{"compound": "orthorhombic Sr3P4 (strontium phosphide)", "space_group": "Fdd2", "method": "r²SCAN", "formation enthalpy [eV per atom]": -1.14}
{"compound": "monoclinic La3Y3Nb2O14 (lanthanum yttrium niobium oxide)", "space_group": "Pm", "method": "TPSS", "remark": "doubtful: it includes the strain energy of another functional's geometry", "formation enthalpy [eV per atom]": -3.33}